Computed values

Within AM05, InYAl2N4 [Cm, No. 8] is found to have an electron band mass of 0.23 m_e.
Nb4TiN5 [I4/mmm] (+1% biaxial strain in the (100) plane, other dimensions held) was studied in r2SCAN (remark: doubtful), where its density of states within about 0.2 eV of the Fermi energy equals 0.430 states/eV per atom.
HfZrGe2O8 [I-4, No. 82] was studied in PBE, where its electron band mass equals 0.82 m_e.
Si7Ge4Sn3 [Cm, No. 8] (ε_biax = +3.6% in the (010) plane) was studied in GFN1-xTB (tight binding), where its mean atomic volume equals 26 A^3/atom.
ScTlS2 [P63/mmc] (+2.4% biaxial strain in the (10-10) plane) was studied in PW91 (remark: doubtful), where its electron band mass equals 1.46 m_e.
Within r2SCAN, Ta6CAsN4 [Pm, No. 6] (uniaxial strain ∥ [100]: +3%) is found to have a density of states within about 0.4 eV of the Fermi energy of 0.194 states/eV per atom.
Within PBE+U, BaSr2Mn6O12 [P3, No. 143] is found to have a max. atomic spin moment ms of 4.010 μ_B.
Within PBEsol, Cs2PbSnI6 [P4/m] (-2% biaxial strain in the (001) plane) is found to have a length of lattice vector a of 8.389 Å, a unit cell dimension c of 6.379 Å, a crystallographic density Dx of 5.005 g/cm³, an average nearest-neighbour interatomic distance of 3.243 Å, a minimum distance from Cs to its nearest neighbors of 3.825 Å and a longest Cs–X distance (X = first-shell neighbor) of 4.194 Å.
Within PBE, In3PAs2 [I-4m2] (remark: without LO-TO splitting) is found to have a highest phonon wavenumber at q = 0 (without LO–TO splitting) of 285 cm^-1.
Within LAK, CsAlO2 [Fd-3m, No. 227] is found to have a G_Hill of 55.55 GPa, an isotropic Young's modulus in the Voigt–Reuss–Hill (VRH) scheme of 141.7 GPa, an elastic constant C11 of 142.7 GPa, an elastic constant C12 of 86.53 GPa and an elastic constant C44 of 87.51 GPa.
Within PBEsol, Co2PtPd [Pmmm, No. 47] is found to have a total magnetic moment per atom of 1.1 Bohr magnetons per atom.
CSi7 [R3] (+1.6% biaxial strain in the (0001) plane, other dimensions held) was studied in PBEsol, where its density of states within about 0.2 eV of the Fermi energy equals 0.137 states/eV per atom, its energy relative to the unstrained structure equals 5.847 meV/atom and its ⟨σ∥⟩ (tension positive) equals 3.721 GPa.